DFT results

bixbyite indium sesquioxide (space group Ia-3, no. 206), Ti(In)-O(i), charge 0, spin 1/2, on the In site with 6 O at a mean 2.19 Å, about C1 symmetry, nucleus: In with 6 O at 2.12 to 2.27 Å, 2.64 Å from the atom with the most spin
functional: r2SCAN on HSE06 geometries
remark: this charge is never the stable one; the isotropic part lacks core polarization
isotropic hyperfine coupling constant a_iso for ¹¹⁵In: -65.4 MHz
¹¹⁵In anisotropic HF coupling A_aniso (A∥ = A_iso + 2A_aniso): 1.65 MHz

cubic scandium trialuminide (Al3Sc) (space group Pm-3m, no. 221), chromium on an aluminum site at an antiphase domain boundary lying on (111), with a shift of 1/2[1-10]
functional: DFT-r2SCAN
remark: not checked against measurements
segregation energy at the site closest to the fault plane (negative = bound): 0.072 eV
minimum segregation energy among sites near the fault, negative if attractive: -0.412 eV
change in fault energy per 1% of sites, estimated for a dilute random solid solution: 0.0 mJ/m²

amorphous In-Ga-Zn-O (In:Ga:Zn = 1:1:2), In atom (neighbours O at 2.02, 2.05, 2.10, 2.13 and 2.33 Å; nearest metal Ga at 3.04 Å; 5.16 Å from the defect) at an O vacancy (charge +1; the missing O was bonded to 1 In, 1 Ga and 2 Zn; nearest metals Zn at 1.8 Å, In at 2.0 Å, Zn at 2.3 Å, Ga at 2.5 Å and Zn at 3.2 Å)
functional: LAK on r2SCAN geometries
remark: not checked against measurements; a learned potential made the glass; it may ionize in a larger cell; the isotropic part lacks core polarization; this form is never the stable one in HSE06
A_iso(¹¹⁵In): 85.0 MHz
¹¹⁵In hyperfine coupling tensor principal component (smallest in magnitude): 82.0 MHz
second-strongest principal hyperfine coupling to the indium-115 nucleus: 83.0 MHz
A_max(¹¹⁵In) (hyperfine principal value of largest magnitude): 89.0 MHz

P6₃mc phase of ZnO with 2.08% of its zinc atoms replaced by germanium (8.8×10²⁰ cm⁻³), periodic array of neutral dopants, at the undoped r2SCAN lattice, no spin-orbit coupling
functional: DFT-r2SCAN
remark: not checked against measurements
electron–dopant scattering potential (rms matrix element × cell volume) for states 0.60 Å⁻¹ apart and 1.05 eV from the band edge: 100 eV Å³

gaseous triisobutylaluminium (Al(iBu)3), C atom (bonded to H and 3 C; one of 3 alike), isolated molecule
functional: r2SCAN+rVV10
d(C–H): 1.10 angstrom
shortest C–C bond length: 1.53 angstrom
C-C bond length (max): 1.54 angstrom

cubic Li2RhIn (space group F-43m, no. 216)
functional: RPBE + Boltzmann transport with electron-phonon scattering
remark: the same calculation in r2SCAN missed its lab check
ρph(295 K): 8.89 μΩ-cm
electron mean free path λ at 295 K, from the ρλ product and the phonon-limited resistivity: 12.6 nm

cubic molybdenum (Mo) (space group Im-3m, no. 229), freestanding 2.9 nm thick membrane with (110) surface orientation, made, 13 atomic layers
functional: PBEsol on rescaled r2SCAN geometries
remark: not checked against measurements
formation energy per atom relative to the parent bulk crystal at 0 K: 0.209 eV atom⁻¹
effective surface energy γ_eff at 0 K (excess energy per nominal area): 3.15 J m⁻²

Si at the W Σ3 (111) symmetric tilt GB with [1-10] tilt axis (bcc), one solute atom per 0.70 nm²
functional: DFT-r2SCAN
remark: only its sign was checked against measurements
effect of solute on work of separation, per solute atom, Rice-Wang (positive = cohesion-enhancing, negative = embrittling), ground-state solute site on either fracture surface: -0.51 eV
Δ(2γ_int), solute at its most stable site on either fracture surface: -0.12 J m⁻²